When (CH₃)₂NNH₂* → N(CH₃)₂* + NH₂* on NH-precovered Ru(0001) (9.8 NH/nm²) (1.02 nm² cell) is calculated with harmonic transition-state theory on r2SCAN+rVV10//rev-vdW-DF2 (remark: the same calculation in rev-vdW-DF2 missed its lab check on clean surfaces' barriers; the layer rearranges into a higher form than its reference, and a lower one may exist; any barrier to entering the layer is left out; may be too fast, as any rise to the separated fragments isn't counted), the log10(reaction probability per collision from the gas) at 300 °C, site blocking by the layer ignored is -4.4.